DFT results

crystal, space group, system, theory, result
ruthenium aluminide (RuAl), No. 221, "surface step with line direction [1-10] on the (110) plane, unreconstructed, one layer high, from the vicinal (5 5 -1) surface with terraces 14.9 Å wide, second lowest-energy edge termination in PBEsol at midway chemical potentials, whose least coordinated atom is Ru with 7 neighbours, with 0.5 fewer Al atoms per period than the crystal and its terraces would have, for the Ru atom with 7 neighbours within 3.09 Å", DFT-PBEsol, outward displacement from the bulk site (normal to the vicinal surface) -0.33 Å; mean change in its bond lengths from the bulk -5.5 %; centre of its occupied d states (relative to the Fermi level) -2.03 eV
nickel monoaluminide (NiAl), No. 221, "step running parallel to [011] on Al-terminated (100) terraces, unreconstructed, one layer high, from the vicinal (6 -1 1) surface with terraces 12.2 Å wide, third lowest-energy edge termination in PBEsol at midway chemical potentials, whose least coordinated atom is Al with 4 neighbours, with 1 more Al atom per period than the crystal and its terraces would have, for the Al atom with 11 neighbours within 2.98 Å", DFT-PBEsol, outward displacement from the bulk site (normal to the vicinal surface) -0.04 Å; mean change in its bond lengths from the bulk -1.5 %
Cu, Fm-3m, "kink in the B step (close-packed, with a triangular microfacet) on the (111) surface, unreconstructed, from the vicinal (17 19 9) surface with kinks 11.4 Å apart and terraces 7.3 Å wide, for the Cu atom with 10 neighbours within 3.03 Å", DFT-PBEsol, outward displacement from the bulk site (normal to the vicinal surface) 0.04 Å; mean change in its bond lengths from the bulk -0.2 %; centre of its occupied d states (relative to the Fermi level) -2.69 eV
CoSi2, -, "B step (close-packed, with a triangular microfacet) on the (111) surface, fluorite structure, unreconstructed, terrace ending in a whole Si-Co-Si layer, one layer high, from the vicinal (221) surface with terraces 10.8 Å wide, third lowest-energy edge termination in PBEsol at midway chemical potentials, whose least coordinated atom is Co with 4 neighbours, with 1 fewer Si atom per period than the crystal and its terraces would have, mean over the Si atoms with 6 neighbours within 2.76 Å", DFT-PBEsol, outward displacement from the bulk site (normal to the vicinal surface) -0.09 Å; mean change in its bond lengths from the bulk -1.1 %